{"compound": "ZnTe", "system": "+0.5% biaxial strain parallel to (001)", "experiment": "unstrained ZnTe (sphalerite, F-43m): electronic permittivity = 7.28; unstrained ZnTe (zincblende, F-43m): refractive index = 3.06 (single crystal, at 589 nm, 298 K)", "method": "GGA-PBE", "remark": "doubtful", "mean electronic relative permittivity": 9.094, "long-wavelength refractive index (mean over directions)": 3.016}
{"compound": "SnO", "system": "ultrathin sheet, uniaxial strain of +3% parallel to the shortest primitive vector", "method": "r²SCAN", "remark": "doubtful", "electron effective mass [m_e]": 1.02}